Computed values

Calculations on the reaction Ru(MeCp)2(g) + 12 NH3(g) → Ru(s) + 12 HCN(g) + 19 H2(g) with ωB97M(2) with measured sublimation enthalpies (remark: the same calculation in ωB97M-V missed its lab check) yield a reaction enthalpy at 298 K of 21.53 eV.
With ωB97M(2) with measured sublimation enthalpies, we obtain for the reaction Ta(CH3)3Cl2(g) + H2(g) → Ta(s) + 3 CH3(g) + 2 HCl(g) (remark: the same calculation in ωB97M-V missed its lab check) a reaction enthalpy at 298 K of 6.21 eV.
With ωB97M(2) with measured sublimation enthalpies, we obtain for the reaction Ir(cod)Cp(g) + 1/2 chd(g) → Ir(s) + cod(g) + 1/2 C6H6(g) + CpH(g) (chd: 1,3-cyclohexadiene, cod: 1,5-cyclooctadiene) (remark: the same calculation in ωB97M-V missed its lab check) a reaction enthalpy at 298 K of 0.89 eV.
With CCSD(T) with measured sublimation enthalpies, we obtain for the reaction Mo(PhMe)2(g) + 6 CH3CH(CH3)OH(g) → Mo(s) + 6 CH3C(CH3)O(g) + 14/3 CH3CHCH2(g) a reaction enthalpy at 298 K of 2.01 eV.
Calculations on the reaction 8 AlH3(N(CH3)3)(g) + TaBr5(g) → Al3Ta(s) + 5 AlH2Br(g) + 8 N(CH3)3(g) + 7 H2(g) with ωB97M(2) with measured sublimation enthalpies and rev-vdW-DF2's formation energy of the solid (remark: the same calculation in ωB97M-V missed its lab check) yield a reaction enthalpy at 298 K of 2.38 eV.
With ωB97M(2) with measured sublimation enthalpies, we obtain for the reaction 2 WO2Cl2(g) → W(s) + WOCl4(g) + 3/2 O2(g) (remark: the same calculation in ωB97M-V missed its lab check) a reaction enthalpy at 298 K of 7.96 eV.
With ωB97M-V with measured sublimation enthalpies and rev-vdW-DF2's formation energy of the solid, we obtain for the reaction MoF6(g) + 7 SiHCl3(g) → MoSi2(s) + 7/2 SiCl4(g) + 3/2 SiF4(g) + 7 HCl(g) (remark: this method missed its lab check) a reaction enthalpy at 298 K of -4.52 eV.
Calculations on TiBr4(g) + 2 Si2H6(g) → TiSi2(s) + 2 SiBr2(g) + 6 H2(g) with ωB97M-V with measured sublimation enthalpies and rev-vdW-DF2's formation energy of the solid (remark: this method missed its lab check) yield a reaction enthalpy at 298 K of 1.06 eV.
With ωB97M-V with measured sublimation enthalpies and rev-vdW-DF2's formation energy of the solid, we obtain for the reaction 3 IrCp(CO)2(g) + 5/2 Si2H6(g) → Ir3Si5(s) + 3 CpH(g) + 6 CO(g) + 6 H2(g) (remark: this method missed its lab check) a reaction enthalpy at 298 K of -3.91 eV.
Calculations on the reaction Rh(CH2CHCHCH2)Cp(g) + 18 H2O(g) → Rh(s) + 9 CO2(g) + 47/2 H2(g) with CCSD(T) with measured sublimation enthalpies yield a reaction enthalpy at 298 K of 6.37 eV.
With ωB97M-V with measured sublimation enthalpies and rev-vdW-DF2's formation energy of the solid, we obtain for the reaction 5 Al(CH3CH(CH2)CH3)3(g) + ScCp2Cl(g) → Al3Sc(s) + AlCp(g) + AlCl(g) + CpH(g) + 15 CH3C(CH2)CH3(g) + 7 H2(g) (remark: this method missed its lab check) a reaction enthalpy at 298 K of 13.79 eV.
With ωB97M-V with measured sublimation enthalpies and rev-vdW-DF2's formation energy of the solid, we obtain for the reaction 1/2 Co2(CO)8(g) + 2 SiH3CH3(g) → CoSi2(s) + 4 CO(g) + 2 H2(g) + 2 CH4(g) (remark: this method missed its lab check) a reaction enthalpy at 298 K of -1.73 eV.
Calculations on the reaction CoCp(CO)2(g) + 2 AlH(CH3)2(g) → CoAl(s) + AlCp(g) + 1/2 C2H4(g) + 2 CO(g) + 3 CH4(g) with ωB97M-V with measured sublimation enthalpies and rev-vdW-DF2's formation energy of the solid (remark: this method missed its lab check) yield a reaction enthalpy at 298 K of -2.70 eV.
With ωB97M-V with measured sublimation enthalpies and rev-vdW-DF2's formation energy of the solid, we obtain for IrF6(g) + 4 Al(CH3)3(g) → IrAl(s) + 3 Al(CH3)F2(g) + 9 CH3(g) (remark: this method missed its lab check) a reaction enthalpy at 298 K of -1.80 eV.
With ωB97M-V with measured sublimation enthalpies and rev-vdW-DF2's formation energy of the solid, we obtain for the reaction 5 Al(C2H5)3(g) + 2 Ni(CH2CHCH2)2(g) → Ni2Al3(s) + 2 Al(CH2CHCH2)(C2H5)2(g) + 11 C2H4(g) + 3 C2H2(g) + 15/2 H2(g) (remark: this method missed its lab check) a reaction enthalpy at 298 K of 9.40 eV.
With ωB97M(2) with measured sublimation enthalpies and rev-vdW-DF2's formation energy of the solid, we obtain for the reaction Ni(tmeda)Cl2(g) + 3 SiH2Cl2(g) → NiSi2(s) + tmeda(g) + SiCl2(g) + 6 HCl(g) (tmeda: tetramethylethylenediamine) (remark: the same calculation in ωB97M-V missed its lab check) a reaction enthalpy at 298 K of 4.69 eV.